Computed values

Compound  Space group  Case  Method  Remark  Result
copper  Fm-3m  cleavage along a (111) plane decorated with H interstitials, 6.03 H per nm² or 1 per 3 primitive cells of the plane, neutral cell, cut between atomic planes 2.06 Å apart  r²SCAN+rVV10 on r²SCAN geometries  -  change in relaxed cleavage energy per hydrogen atom (energy of segregation from the crystal to the cleaved surface, negative means embrittlement) -0.75 eV; relative change in relaxed cleavage energy compared with the pristine crystal -19.5 %
molybdenum  Im-3m  cleavage along a (110) plane decorated with H interstitials, 3.56 H per nm² or 1 per 4 primitive cells of the plane, neutral cell, cut between atomic planes 2.23 Å apart  r²SCAN+rVV10 on r²SCAN geometries  -  change in relaxed cleavage energy per hydrogen atom (energy of segregation from the crystal to the cleaved surface, negative means embrittlement) -1.40 eV; relative change in relaxed cleavage energy compared with the pristine crystal -11.9 %
aluminum nitride  P63mc  cleavage along a (10-10) plane decorated with H interstitials, wurtzite structure, 1.62 H per nm² or 1 per 4 primitive cells of the plane, neutral cell, cut between atomic planes 1.79 Å apart, with Al and N outermost on both sides  r²SCAN+rVV10 on r²SCAN geometries  not checked against measurements; may depend on the slab's thickness  change in relaxed cleavage energy per hydrogen atom (energy of segregation from the crystal to the cleaved surface, negative means embrittlement) -3.11 eV; relative change in relaxed cleavage energy compared with the pristine crystal -15.4 %; Griffith work of fracture after relaxation (both fracture surfaces together) 4.43 J m⁻²